First-principles data

HSE06 gives Si on Hf's site next to Zr on Hf's site in HfO2 [Pca21] (charge +1, spin 1/2, about C1 symmetry, nucleus: Hf with 7 O at 2.10 to 2.24 Å, 3.62 Å from the atom with the most spin) (remark: the electron may be partly the host's own; the isotropic part lacks core polarization) a ¹⁷⁷Hf isotropic hyperfine parameter a_iso of -7.99 MHz and a dipolar ¹⁷⁷Hf hyperfine coupling constant T (A∥ = a_iso + 2T) of 0.23 MHz.